First-principles data

compound; case; method; remark; result
Q³ α-cristobalite SiO2(101) surface (4.9 SiOH nm⁻²); band of the antisymmetric Si-O stretch of O bonded to two Si (one mode per cell) at the reacting site after the step O-H* + SiMe2(NMe2)2 → O-SiMe(NMe2)2* + CH4, computational cell 1.6 nm² in area; PBEsol; "such values missed their lab check in r2SCAN+rVV10; the product may have lower forms"; harmonic wavenumber 1093 cm-1
clean Si(001)-2×1; band of the Si-B stretch of BH2 bonded to Si and Sn (one mode per cell) at the reacting site after the step BH3(g) → BH2* + H* (at the two atoms of one dimer (bare Si and bare Sn)), 2.4 nm² cell; r²SCAN+rVV10; the product may have lower forms; "harmonic wavenumber 503 cm-1; harmonic wavenumber with D in place of H 478 cm-1"